Formula & Symmetry & Functional & Bulk modulus K [GPa] \\
\hline
C12H12Dy2N2O16 & P-1 & r²SCAN+rVV10 & 35 \\
Ca3Li4N6Si2 & No. 12 & r²SCAN & 107 \\
Ge3PS4Y8 & No. 166 & r²SCAN & 79 \\
MgSc2O4 & Fd-3m & r²SCAN & 156 \\
CuRhTi & No. 107 & r²SCAN & 187 \\
C6H6CuN2O4 & C2/c & r²SCAN+rVV10 & 27 \\
MgZnTe2 & R3m & r²SCAN+rVV10 & 44 \\
C12H8Cl3NO2S & No. 2 & r²SCAN+rVV10 & 11 \\
Pd3SnSr4 & No. 25 & r²SCAN & 37 \\
MnRuSnTa & No. 216 & r²SCAN & 236 \\
CHf4NS2 & No. 164 & r²SCAN & 186 \\
CoGeY & No. 62 & r²SCAN & 94 \\